| crystal | space group | case | method | work function [eV] |
|---|---|---|---|---|
| TiW2 | Fmmm | (010) surface | r2SCAN | 4.70 |
| SrNiSn₂ | Cmcm | (001) facet, spin polarisation off | r²SCAN+rVV10 | 3.87 |
| Zr5Te6 | P-3m1 | (10-10) surface | PBEsol | 4.23 |
| Fe₅Co | Cmmm | (110) facet | r2SCAN | 4.21 |
| Sr₂Au₅Zn₅ | Cmmm | (011) facet | r2SCAN | 3.84 |
| Sr₅Ti₅O₁₃ | P1̄ | (103) facet | r2SCAN | 2.43 |
| Ta₂Fe₃Ge | P6₃/mmc | (0001) facet | r2SCAN | 4.20 |
| Zr₂Co₂In | P4/mbm | (110) facet | r2SCAN | 4.03 |
| K₂SiN₂ | Ibam | (110) facet | r2SCAN | 1.63 |
| monoclinic BaBiO₃ | C2/m | (111̄) facet | r²SCAN+rVV10 | 2.97 |
| Fe₇Co₄Ga | P1̄ | (12̄0) facet | r2SCAN | 4.80 |
| ZnAl | R3̄m | (0001) facet | r²SCAN+D4 | 4.25 |
| Zr₂CO | C2/c | (001) facet | r2SCAN | 2.44 |
| Th₂Pd | I4/mcm | (112) facet | r2SCAN | 3.25 |
| LaAu₂Al₃ | C2/m | (010) facet | r2SCAN | 4.00 |
| LaPdCd2 | Cmcm | (112) surface | r²SCAN+rVV10 | 3.68 |